PdSnTe2 in R-3m | BLYP | formation energy: -0.2 eV per atom
K4Ca4Bi3As in I4mm | PBEsol | formation energy: -0.7 eV per atom
Zn3Be3Se5Te in P3m1 | PET-OMAD-S (machine-learned potential) | formation energy: -0.6 eV per atom
ordered KCuSe0.5Te0.5 in P-6m2 | WC | formation energy: -0.6 eV per atom
WRu2Ir in Cmcm | r²SCAN+SOC | formation energy: -0.2 eV per atom
CsGaH2 in Cmcm | BLYP (remark: doubtful: it includes the strain energy of another functional's geometry) | formation energy: -0.4 eV per atom
VWSe3Te in P3m1 | LDA | formation energy: -0.5 eV per atom
LaYGa2 in Amm2 | HSE06 (remark: doubtful: it includes the strain energy of another functional's geometry) | formation energy: -0.7 eV per atom